First-principles data

Q: What does PBEsol give for a (10-10) slab of manganese monoantimonide (about 10 Å thick, with Bi for the outermost Sb)?
A: The net magnetic moment is 1.54 μB/atom.

Q: What does PET-OMat-S+D3(BJ) (machine-learned potential) give for rhombohedral Sn3S2Se4 (R3, no. 146)?
A: The volume is 24.7 Å³/atom.